DFT results

r2SCAN meta-GGA predicts that CaY₂Pt₂ (P4/mbm) has a ρλ product along the least favorable axis of 17.8 ×10⁻¹⁶ Ω m².

r²SCAN+rVV10 gives Sn₃Se₃S (Cmcm) a ρλ product along the least favorable axis of 33.0 ×10⁻¹⁶ Ω m².

r2SCAN meta-GGA predicts that V₂Rh₃Pt₃ (Pm) has a ρλ product along the least favorable axis of 12.7 ×10⁻¹⁶ Ω m² and a spin polarisation of the current of 26 %.

r2SCAN meta-GGA predicts that BaCu₅Si₂ (Immm) has a ρλ product along the least favorable axis of 33.6 ×10⁻¹⁶ Ω m².

r2SCAN meta-GGA predicts that Mg₆Ag₅Ge (P2/m) has a ρλ product along the least favorable axis of 15.3 ×10⁻¹⁶ Ω m².

r2SCAN meta-GGA predicts that Ba₂InSn₂ (C2/m) has a ρλ product along the least favorable axis of 186 ×10⁻¹⁶ Ω m².

r2SCAN meta-GGA gives ordered NbW₁.₅Mo₁.₅ (Immm) a ρλ product along the least favorable axis of 10.1 ×10⁻¹⁶ Ω m².

r²SCAN+rVV10 predicts that Ba₂Pt₂Al (R3̄m) has a ρλ product along the least favorable axis of 63.1 ×10⁻¹⁶ Ω m² and a spin polarisation of the current of 8 %.

r²SCAN+rVV10 predicts that Cs₃Pu₂ZrSe₆ (C2/m) has a ρλ product along the least favorable axis of 389 ×10⁻¹⁶ Ω m² and a spin polarisation of the current of 100 %.

r2SCAN meta-GGA predicts that Sc₂RhAg (P4/mmm) has a ρλ product along the least favorable axis of 10.3 ×10⁻¹⁶ Ω m².

r²SCAN+rVV10 predicts that Ba₂Sn₃Bi₂ (C2/m) has a ρλ product along the least favorable axis of 65.5 ×10⁻¹⁶ Ω m².

r2SCAN meta-GGA predicts that Sr3Cu3Zn2 (Cmcm) has a ρλ product along the least favorable axis of 37.6 ×10⁻¹⁶ Ω m².